DFT results

Formula & Space group & Functional & Calculated E$_g$ [eV] \\
\hline
LiS$_3$Ta & R3c & r²SCAN+D3(BJ)-ATM & 1.12 \\
Nb6WAl & Pm-3 & r²SCAN+D3(BJ)+SOC & 0.00 \\